Simulation summary

compound & symmetry & system & theory & remark & static ε$_r$ & observed \\
\hline
MgV2O6 & C2/m & -1.6% biaxial strain in the (001) plane & PBEsol & doubtful: this method may have relaxed the cell to another structure than the given one & 11 & - \\
Ba$_4$SeTe$_3$ & Cmmm & - & r2SCAN & - & 12 & - \\
AcZn$_2$VN$_4$ & I$\bar{4}$2m & +2% uniaxial deformation along [001], cell otherwise fixed & PBEsol & - & 24 & - \\
CsHF & C2/m & -1.5% uniaxial deformation along [100] & PBEsol & - & 7 & - \\
Au$_2$AsPO$_8$ & C2 & +3.6% uniaxial deformation along [010] & PBEsol & - & 6 & - \\
RbKO$_2$ & C2/c & - & PBEsol & - & 7 & - \\
HfSi$_5$C$_6$ & R3 & +1.5% biaxial strain parallel to (0001) & r2SCAN & - & 14 & - \\
Na$_2$InAlSe$_3$S & P1 & - & PBEsol & - & 9 & - \\
NaBr & P4$_2$/mnm & - & r2SCAN & - & 4 & NaBr (Fm-3m): static permittivity = 5.99 (at 2 MHz) \\
Li$_2$CdSiS$_2$Te$_2$ & Fmm2 & - & r2SCAN+D3(BJ) & doubtful & 9 & - \\
Ba$_3$As$_6$N$_8$O$_6$ & P$\bar{3}$ & - & PBEsol & - & 16 & - \\
cubic CaGeO$_3$ perovskite & - & - & PBEsol & doubtful: two programs disagree under PBEsol & 56 & CaGeO3 (perovskite, Pnma): static permittivity = 25 (approximate, decompressed high-pressure phase, infrared reflectivity) \\
SiO$_2$ & I$\bar{4}$2d & - & r2SCAN+D3(BJ) & - & 4 & SiO2 (amorphous, vitreous silica): static permittivity = 3.8 (293 K) \\
BaSiP$_2$O$_8$ & C2/m & at 3 GPa & r2SCAN+D4 & - & 7 & - \\
CaMg$_2$Se$_2$S & Imm2 & - & PBEsol & - & 30 & - \\
K$_3$SbSe$_3$ & R3m & same cell size and shape as K$_3$SbTe$_3$ & PBEsol & - & 12 & - \\
YAlO3 & Pnma & - & r2SCAN & - & 17 & static permittivity = 15.7 (at microwave frequency) \\
Bi$_2$Si$_2$O$_7$ & C2/m & - & r2SCAN+D3(BJ)-ATM & - & 17 & - \\
AlB2PAs2 & Imm2 & - & PBEsol & doubtful & 11 & - \\
YAl$_3$O$_6$ & R$\bar{3}$ & - & r2SCAN & - & 13 & - \\
SrGeP$_2$O$_8$ & C2/m & -1% uniaxial deformation along [010] & r2SCAN & - & 10 & - \\
Cs$_2$MgH$_4$ & I4/mmm & -1.2% biaxial strain parallel to (100) & PBEsol & - & 9 & - \\
SeO$_3$ & Pnna & - & PBEsol & doubtful & 16 & - \\
KScTe2 & R-3m & - & r2SCAN & - & 14 & - \\
SrAgO2 & C2/m & -1.2% uniaxial strain along [001] & r2SCAN+D3(BJ) & doubtful & 18 & - \\
KNa4CuO2Se & P4/mmm & - & PBEsol & - & 8 & - \\
SrZnO$_2$ & R$\bar{3}$m & -2% biaxial strain parallel to (10$\bar{1}$0) & r2SCAN & - & 6 & - \\
Sr$_6$SnO$_8$ & Fm$\bar{3}$m & - & PBEsol & - & 13 & - \\
BeCdZn$_2$S$_4$ & R3m & -1.5% biaxial strain parallel to (0001) & PBEsol & - & 9 & - \\
RbLa$_2$TlSe$_4$ & P$\bar{6}$m2 & same cell size and shape as RbY$_2$TlSe$_4$ & PBEsol & - & 14 & - \\
Mg3ZnCl8 & C2 & - & r2SCAN & doubtful: it relaxed to a cell whose proportions differ from the given one's by over 8% & 4 & - \\
MgO & I4/m & - & PBEsol & - & 5 & MgO (periclase, Fm-3m): static permittivity = 9.8 \\